Simulation summary

crystal  space group  method  remark  energy of mixing from KCl2 and KI2 in the C2/m structure [meV/atom]
triclinic K4ICl7  P1  PBEsol+D3  doubtful: it includes the strain energy of another functional's geometry  47.54
triclinic KICl  P1  MS0  doubtful: it includes the strain energy of another functional's geometry  -34.65